| formula | space group | case | theory | Bader charge of Y (ground state) [e] |
|---|---|---|---|---|
| alpha-alumina | #167 | Y_Al-V_Al complex, charge -3, atom: Y with 7 O at 1.98 to 2.84 Å, part of the defect | r²SCAN | 2.18 |